First-principles data

Formula  Theory  Ideal work of separation [J/m^2]  Shortest interatomic distance across the interface [Å]  Interface dipole [eV]
LaN(100) on top of Sr$_2$ZnN$_2$(001)  r2SCAN+rVV10  1.79  2.55  1.52